First-principles data

Task: estimate the transition-state theory on RPBE with PBEsol's prefactor result for a single Mo adatom on Ru(0001) with Zn in a quarter of its top layer (remark: not checked against measurements; the added element's arrangement is assumed).
Answer: Γ_hop per path in the easiest direction at 25 °C 2e-15 s⁻¹, Γ_hop per path in the easiest direction at 100 °C 6e-10 s⁻¹, Γ_hop per path in the easiest direction at 250 °C 0.0010 s⁻¹ and Γ_hop per path in the easiest direction at 400 °C 2.9 s⁻¹